Formula	Symmetry	Theory	Calculated band gap [eV]
CdC2O4 (cadmium oxalate)	No. 14	HSE06	5.13
KOH·2H2O	No. 99	HSE06	6.77
NaMo2F7	No. 225	HSE06	3.33
elpasolite Cs2NaLuBr6	Fm-3m	r2SCAN+rVV10	5.01
TlGaO2	No. 92	HSE06	3.57
Ba2SiS4 (barium thiosilicate)	No. 62	DD-r2SCANH with spin-orbit coupling	4.86
Ba3NiC2(CN)2	No. 11	PBE	0.58
SrCa2F6	No. 164	evGW0	11.63
Rb2KAu7	No. 164	r2SCAN	0.00
BrF5 (bromine pentafluoride)	No. 79	HSE06	5.38
Cs4AsI	I41/amd	HSE06	0.61
Ge5Sb2Te5	Cm	r2SCAN+D4	0.00
Cu2Mn3O8	C2/m	r2SCAN	0.78
Li2MgMn3O6	C2/m	r2SCAN	0.47
PdGeTeO6	No. 149	HSE06	3.38
TlPb2LuS4	Cmmm	HSE06	1.06